First-principles data

r2SCAN-D4/SMD//B3LYP-D4 run on NH2O⁻ attack on a Si(OH)3-GeH3 cluster representing SiGe with Si–Ge bond rupture in aqueous medium, extra explicit waters: 3, etchant: 1 M, mechanism: associative (remark: this method missed its lab check; ωB97M-V's barriers for Ge and SiGe are far above those from measured etch rates) finished: ΔG‡(25 °C, largest rise from reactants or any earlier minimum) = 43.0 kJ mol⁻¹, log10 of the pseudo-first-order Eyring rate constant per bond in s⁻¹ at 25 °C and 1 mol/L etchant = 5.3
DFT (r2SCAN) run on wurtzite GaN in P63mc, P on N's site next to interstitial F, net spin 1 μB at charge +2 and 0 μB at charge +1, in a metastable form at charge +1 (remark: it has rearranged away from the named sites; one charge is never the lowest (negative U); such energies were too low in their lab check) finished: vertical photoluminescence energy for electron capture at charge +2 = 0.65 eV, vertical defect-to-conduction-band transition energy, initial charge +1 = 2.01 eV, vertical emission energy for radiative capture of a hole by the defect in charge state +1 = 0.35 eV, vertical photoionization energy for hole emission from charge state +2 = 1.71 eV
PBE0-D3(BJ)//ωB97X-D3(BJ) (ωB97X-V for some structures) run on intermediate along the gas-phase ligand metathesis MoCl5 + Al(N(CH3)2)3 → Mo(N(CH3)2)Cl4 + Al(N(CH3)2)2Cl, doublet, before the old bond breaks but after the new one forms (remark: not checked against measurements) finished: H(298 K) − ΣH(free reactants, 298 K) = -151.4 kJ mol⁻¹
PBEsol on HSE06 geometries run on hexagonal BN, pair made of Be incorporated on the B sublattice and Si incorporated on the B sublattice, at the measured lattice, charge +1, spin 1/2, about C1 symmetry, nucleus: N with 3 B at 1.43 to 1.46 Å, 2.44 Å from the atom with the most spin finished: ¹⁴N Fermi contact hyperfine constant = 0.81 MHz, axial part b of the ¹⁴N hyperfine interaction (A∥ = a_iso + 2b) = 2.26 MHz, CQ(¹⁴N) = -0.66 MHz, N↑ − N↓ in the atom's Voronoi cell = 0.045 electrons
DFT (r2SCAN) run on Pd on Ta's site in amorphous Ru37Ta37N26, mean over sites (remark: not checked against measurements; a learned potential made the glass; only 2 sites gave a value; sites were chosen for an easy hop of the host's atom) finished: barrier to jump into a neighbouring Ta vacancy = 1.18 eV
HSE06 on r2SCAN geometries run on amorphous ternary oxide containing indium and zinc in a mole ratio of 2 to 1, In atom (bonded to 5 O; 2.89 Å from the defect) at an O vacancy holding one H (charge +1; as H on metal; the missing O was bonded to 3 In and 1 Zn; nearest metals In at 2.3 Å, In at 2.4 Å, In at 2.4 Å, Zn at 2.7 Å and In at 2.9 Å) (remark: such values missed their lab check, which had only other elements; a learned potential made the glass; the structure isn't a minimum in HSE06; includes a lasting rearrangement of the glass) finished: ¹¹⁵In C_Q = 182 MHz
r2SCAN+rVV10 run on otherwise unpassivated Si(001)-2×1 with one Ge surface layer, band of the bend of SiH bonded to two Ge and Si (one mode per cell) at the reacting site after the step SiH2* → SiH* + H* (bridging neighbouring atoms of two dimers in one row (Ge and Ge)), supercell cross-section 2.4 nm² (remark: the product may have lower forms) finished: harmonic frequency ω = 611 cm^-1, harmonic wavenumber with deuterium substituted for hydrogen = 456 cm^-1
LAK on r2SCAN geometries run on amorphous indium gallium zinc oxide with an atomic ratio of In:Ga:Zn = 2:3:1, O atom (bonded to 3 Ga; 2.59 Å from the defect) at an O vacancy holding one H (charge +1; as H on metal; the missing O was bonded to 2 In and 2 Ga; nearest metals In at 2.1 Å, Ga at 2.2 Å, Ga at 2.4 Å, In at 2.5 Å and Zn at 2.9 Å) (remark: such values missed their lab check; a learned potential made the glass) finished: ¹⁷O quadrupolar coupling constant C_Q = 4.99 MHz